Computed values

amorphous Si at 2.075 g/cm³ | r2SCAN (remark: a learned potential made the glass) | static dielectric constant: 14.6
amorphous N48Si47C5 at 2.878 g/cm³ | r2SCAN (remark: a learned potential made the glass) | static dielectric constant: 9.96
a-Al<sub>26.7</sub>Mg<sub>7.1</sub>P<sub>5.5</sub>O<sub>60.8</sub> | r2SCAN (remark: a learned potential made the glass) | static dielectric constant: 7.97
a-Si<sub>22.9</sub>Y<sub>14.6</sub>O<sub>51.8</sub>N<sub>10.6</sub> | r2SCAN (remark: a learned potential made the glass) | static dielectric constant: 10.4
amorphous Ga55Hf29Sn16 oxide | r2SCAN (remark: a learned potential made the glass) | static dielectric constant: 14.7
a-Al<sub>25.1</sub>Hf<sub>11.7</sub>Si<sub>5</sub>O<sub>32.6</sub>N<sub>25.6</sub> | r2SCAN (remark: a learned potential made the glass) | static dielectric constant: 13.1
a-IGZO (Zn:Ga:In = 55:32:13) | r2SCAN (remark: a learned potential made the glass) | static dielectric constant: 13.3
amorphous antimony-selenium-sulfur (39 at.% Sb, 17 at.% Se and 44 at.% S) | r2SCAN (remark: a learned potential made the glass) | static dielectric constant: 20.9
a-Hf<sub>16.3</sub>Zr<sub>10.7</sub>Y<sub>7.6</sub>O<sub>65.4</sub> | r2SCAN (remark: a learned potential made the glass) | static dielectric constant: 22.1
a-La<sub>21.8</sub>Ti<sub>15.2</sub>O<sub>63</sub> | r2SCAN (remark: a learned potential made the glass) | static dielectric constant: 25.1
a-Sn<sub>14.6</sub>Ga<sub>10</sub>In<sub>7.7</sub>Zn<sub>6.1</sub>O<sub>61.7</sub> | r2SCAN (remark: a learned potential made the glass) | static dielectric constant: 15.0
amorphous In66Si22Ge12 oxide | r2SCAN (remark: a learned potential made the glass) | static dielectric constant: 12.5
amorphous Zr62Hf38 oxynitride with 43% N | r2SCAN (remark: a learned potential made the glass) | static dielectric constant: 26.9
a-Al<sub>22.3</sub>Si<sub>11.3</sub>Y<sub>4.2</sub>O<sub>62.3</sub> | r2SCAN (remark: a learned potential made the glass) | static dielectric constant: 7.71
a-Si<sub>18.8</sub>Al<sub>10.1</sub>B<sub>7.2</sub>O<sub>63.8</sub> | r2SCAN (remark: a learned potential made the glass) | static dielectric constant: 4.83
a-Ta<sub>14.8</sub>Hf<sub>10.7</sub>Sr<sub>8.1</sub>O<sub>66.4</sub> | r2SCAN (remark: a learned potential made the glass) | static dielectric constant: 16.6
a-Al<sub>21.4</sub>Ti<sub>15.5</sub>O<sub>63.1</sub> | r2SCAN (remark: a learned potential made the glass) | static dielectric constant: 16.8
a-Hf<sub>11.8</sub>Al<sub>10.7</sub>Y<sub>8.6</sub>Ta<sub>4.7</sub>O<sub>64.2</sub> | r2SCAN (remark: a learned potential made the glass) | static dielectric constant: 15.4
amorphous Si-doped Al<sub>2</sub>O<sub>3</sub> (7 cation % Si) | r2SCAN (remark: a learned potential made the glass) | static dielectric constant: 8.86
a-Hf<sub>18.6</sub>Lu<sub>14.5</sub>Si<sub>4.1</sub>O<sub>54.7</sub>N<sub>8.2</sub> | r2SCAN (remark: a learned potential made the glass) | static dielectric constant: 17.7
amorphous Ge41As20Te31Se8 | r2SCAN (remark: a learned potential made the glass) | static dielectric constant: 23.4
a-Sn<sub>12.7</sub>In<sub>9.5</sub>Ga<sub>8.7</sub>Si<sub>5.5</sub>O<sub>63.6</sub> | r2SCAN (remark: a learned potential made the glass) | static dielectric constant: 12.2
a-Si<sub>24.8</sub>B<sub>15.2</sub>O<sub>35.4</sub>N<sub>24.6</sub> | r2SCAN (remark: a learned potential made the glass) | static dielectric constant: 5.04
amorphous Sn60Zn33Al7 oxide | r2SCAN (remark: a learned potential made the glass) | static dielectric constant: 14.4